Calculated properties

At the PET-MAD-S 1.6 (machine-learned potential) level, Al2GaB2P5 (space group Imm2) shows a shear sound speed (polycrystalline) of 4.988 km s⁻¹ and a Debye temperature from elastic constants of 643.9 K.
At the r²SCAN level, Cd3SnTe4 (space group Pm-3m) shows a shear sound speed (polycrystalline) of 1.924 km s⁻¹ and a Debye temperature from elastic constants of 208.1 K.
At the SevenNet-0+D3(BJ) (machine-learned potential) level, Zn3Sr3BaF14 (space group P31m) shows a shear sound speed (polycrystalline) of 2.381 km s⁻¹ and a Debye temperature from elastic constants of 327.1 K.
According to vdW-DF2, Ga4Si2SeS (space group I-4) has a shear sound speed (polycrystalline) of 2.793 km s⁻¹ and a Debye temperature from elastic constants of 315.1 K.
At the GGA-PBEsol level, Bi3ScO6 (space group P21/c) shows a shear sound speed (polycrystalline) of 2.435 km s⁻¹ and a Debye temperature from elastic constants of 333.5 K.
According to PET-OMat-S (machine-learned potential), Ba3SrRh2H10 (space group Pmm2) has a shear sound speed (polycrystalline) of 1.975 km s⁻¹ and a Debye temperature from elastic constants of 260.4 K.
According to Stillinger-Weber (force field), CdZn5Hg6Se4Te8 (space group Fmm2) has a shear sound speed (polycrystalline) of 1.590 km s⁻¹ and a Debye temperature from elastic constants of 172.3 K.
At the SevenNet-l3i5+D3(BJ) (machine-learned potential) level, Ag2AlGaS4 (space group I-4) shows a shear sound speed (polycrystalline) of 1.809 km s⁻¹ and a Debye temperature from elastic constants of 220.8 K.
According to HSEsol, Sc4AsP2Se (space group P4/mmm) has a shear sound speed (polycrystalline) of 4.086 km s⁻¹ and a Debye temperature from elastic constants of 505.3 K.
According to GGA-PBEsol, TiCsSe2 (space group C2/c) has a shear sound speed (polycrystalline) of 1.317 km s⁻¹ and a Debye temperature from elastic constants of 135.1 K.
According to PET-OMAD-S (machine-learned potential), Hg2Ca3As2P2 (space group Cm) has a shear sound speed (polycrystalline) of 2.192 km s⁻¹ and a Debye temperature from elastic constants of 258.1 K.
According to PET-OMat-S (machine-learned potential), ZrNbFe3Co (space group R3m) (remark: not the ground state) has a shear sound speed (polycrystalline) of 2.709 km s⁻¹ and a Debye temperature from elastic constants of 377.3 K.
At the r²SCAN level, Sc3Y3AsS5 (space group Cm) shows a shear sound speed (polycrystalline) of 3.505 km s⁻¹ and a Debye temperature from elastic constants of 427.5 K.
At the MACE-MPA-0 (machine-learned potential) level, Pt9TiZr2 (space group P-3m1) shows a shear sound speed (polycrystalline) of 2.417 km s⁻¹ and a Debye temperature from elastic constants of 318.5 K.
According to r²SCAN, HfTa2SiGe (space group Pmc21) has a shear sound speed (polycrystalline) of 3.071 km s⁻¹ and a Debye temperature from elastic constants of 397.1 K.
At the PET-OMat-S (machine-learned potential) level, Zr6CN3 (space group C2) shows a shear sound speed (polycrystalline) of 3.957 km s⁻¹ and a Debye temperature from elastic constants of 530.4 K.
At the MACE-MPA-0 (machine-learned potential) level, Al2Ta4ZrHfC8 (space group P1) shows a shear sound speed (polycrystalline) of 3.919 km s⁻¹ and a Debye temperature from elastic constants of 577.2 K.
At the PET-OMat-S (machine-learned potential) level, Pt7PdTe12 (space group Pm) shows a shear sound speed (polycrystalline) of 1.627 km s⁻¹ and a Debye temperature from elastic constants of 184.1 K.
At the SevenNet-l3i5 (machine-learned potential) level, In2ScY3N6 (space group Pmmm) shows a shear sound speed (polycrystalline) of 3.705 km s⁻¹ and a Debye temperature from elastic constants of 512.3 K.
At the PET-OMAD-S (machine-learned potential) level, Hg6TeSSe4 (space group Cm) shows a shear sound speed (polycrystalline) of 1.276 km s⁻¹ and a Debye temperature from elastic constants of 139.4 K.
At the MACE-MPA-0 (machine-learned potential) level, Pt2V5Ti (space group P-4m2) shows a shear sound speed (polycrystalline) of 2.860 km s⁻¹ and a Debye temperature from elastic constants of 392.1 K.
At the PET-OMat-S (machine-learned potential) level, Al7Cu2Ni3PtCo (space group Amm2) shows a shear sound speed (polycrystalline) of 2.908 km s⁻¹ and a Debye temperature from elastic constants of 415.6 K.
At the GGA-PBEsol level, NiPt2Zr3Ge3 (space group Imm2) shows a shear sound speed (polycrystalline) of 2.718 km s⁻¹ and a Debye temperature from elastic constants of 343.1 K.
According to PET-OMat-S (machine-learned potential), Sn3RuFe2 (space group Imma) has a shear sound speed (polycrystalline) of 2.473 km s⁻¹ and a Debye temperature from elastic constants of 309.1 K.